DFT results

Compound  Space group  Theory  Remark  Result
KTiBr3  P1  HSE06  -  computed electronic band gap 2.59 eV
Rb2CePaSe4  P2/m  r2SCAN+rVV10  -  D(E_F) 0.39 per eV per atom
Pd2Ba5  C2/c  r2SCAN  -  average QTAIM charge of Ba 0.74 e; average QTAIM charge of Pd -1.86 e
ZnIrRu  I4mm  r2SCAN  -  lightness (L*) 83; a* (CIELAB colour) 1; colour coordinate b* 0.00; chroma in the CIE L*a*b* colour space 1
Sn5AlAu4  C2/m  r2SCAN  -  unscreened Drude plasma energy 5.58 eV; smallest principal Drude plasma energy ħω_p 3.82 eV; lowest plasmon energy 11.25 eV; plasmonic quality factor −ε_1/ε_2 at 633 nm 0.70; fraction of incident sunlight absorbed by an opaque specimen 26 %; VLT (10 nm film) 18 %
ZnBaAs2O7  P21/c  HSE06  -  computed electronic band gap 5.13 eV
Cs3Eu(AsO4)2  P21/m  r2SCAN  -  atomic volume 19.5 Å³/atom
RhNb5Ta4  P4/mmm  r2SCAN  -  ħω_p 5.88 eV; root mean square (RMS) electron velocity on the Fermi surface 4.50 ×10⁵ m/s; ρλ 7.13 ×10⁻¹⁶ Ω m²; plasma frequency along the direction where it is lowest 4.30 eV; largest intraband plasma frequency 6.53 eV; resistivity × MFP along the best axis 5.78 ×10⁻¹⁶ Ω m²
Ti2RhSe6  C2/m  r2SCAN+rVV10  -  average QTAIM charge of Rh 0.25 e; average QTAIM charge of Ti 1.69 e; average QTAIM charge of Se -0.60 e
Li4ZrIrO6  C2  r2SCAN  -  DOS effective mass m_d* of the conduction band 6.9 mₑ; electron effective density of states (Nc) at 300 K 4.6e+20 per cm³; CB1–CB2 separation within the CBM spin channel 2.54 eV; hole mass 5.2 mₑ; hole DOS effective mass 4.8 mₑ; valence-band effective DOS at 300 K 2.6e+20 per cm³
NbSiAs  P4/nmm  r2SCAN  -  average QTAIM charge of Nb 1.16 e; average QTAIM charge of Si -0.40 e; average QTAIM charge of As -0.77 e
ZnBa2Se2F2  P-4m2  HSE06  -  computed smallest direct band-gap energy E_g,dir 2.81 eV; bandgap calculated with spin–orbit coupling (SOC) 2.67 eV; computed lowest direct energy gap with spin–orbit effects 2.67 eV
Pd2MnSc  P4/mmm  r2SCAN  -  ε″ (interband, 0.5 eV) 32; ε″ (interband, 0.75 eV) 22; ε″ (interband, 1 eV) 28; ε″ (interband, 1.25 eV) 25; ε″ (interband, 1.5 eV) 18; ε″ (interband, 2 eV) 14
Cu2Pd9Mn  P4/mmm  r2SCAN  metallic, and in good metals electrons carry most of the heat  B/G 3.18; longitudinal elastic wave velocity (v_l) 4.72 km s⁻¹; S-wave velocity V_S 2.22 km s⁻¹; average sound velocity 2.50 km s⁻¹; Debye characteristic temperature 306 K; theoretical minimum κ_L 0.86 W/mK
Li6BrCl5  C2/m  r2SCAN  -  effective mass of electrons along the crystallographic a axis 0.46 mₑ; electron effective mass along [010] 0.46 mₑ; effective mass of electrons along the ab-plane normal 0.48 mₑ
C24H32CuN8O4S2  P-1  r2SCAN+rVV10  -  modulus of elasticity in shear 8.3 GPa; modulus of elasticity in tension 21.3 GPa; transverse contraction ratio 0.28; crystallographic density D_x 1.57 g/cm^3; bulk modulus 15.6 GPa; universal anisotropy index A^U 1.3